Compound  Symmetry  System  Functional  Mean NN distance [Å]  Average Pb-site bond length (6 nearest neighbors) [Å]
Ni1 O8 Pb2 Pd1  Imm2, orthorhombic  at the lattice parameters of NiPdSn2O8  r2SCAN  1.898  2.083